Computed values

crystal	case	method	Se–Cl interatomic distance [angstrom]	Se–N interatomic distance [angstrom]
gaseous SeCl(NEt2)⁻	doublet, in loosely held pieces, anion of: chloro(diethylamido)selenium	ωB97X-D3(BJ)	5.845	1.775